DFT results

r2SCAN gives a C interstitial (Cᵢ) in cubic Al₂Pt [Fm3̄m] (lowest-energy site, C coordinated by 1 Pt and 4 Al, host Pt pushed off lattice sites) a shortest C-Pt distance of 1.99 Å, a shortest C-Al distance of 2.05 Å and a distance of C from the nearest ideal Pt site (a vacated one) of 1.16 Å.